First-principles data

ordered Zr0.5Ti0.5NiGe (space group P-4m2, #115) by DFT-LDA -> mean atomic volume 15.2 Å³/atom